Calculated properties

Compound; Case; Functional; Mixing enthalpy ΔH_mix with respect to Nb2CS2 and Ta2CS2 in the same 2D structure [meV per atom]
TaNbCS2; atomically thin sheet; MACE-MPA-0 (machine-learned potential); -5.658